DFT results

the reaction Mo(PhMe)2* + O* → Mo(PhMe)* + cyclo[C(CH3)(O)CHCHCHCHCH]* on Mo(110) by harmonic transition-state theory on RPBE//rev-vdW-DF2 (remark: an adsorbate's ring lies on the surface, and has nearly left its metal; the path may rise further; only an estimate, as no saddle converged) => log10 of the reverse rate coefficient in s⁻¹ per surface site at 300 °C, for unit coverages of the reacting species -0.1
luzonite Ga3AlAs4 (space group P-43m), Er on Ga's site, an ordered alloy, in the growth that favours it most, with chemical potentials relative to the elements of -2.62 eV for Er and 0 eV for Ga by r2SCAN with HSE06 band edges (remark: the guest's 4f shell is frozen; not checked against measurements) => E_form at the VBM (q = 0) 2.12 eV, defect formation enthalpy with the Fermi energy at midgap 2.12 eV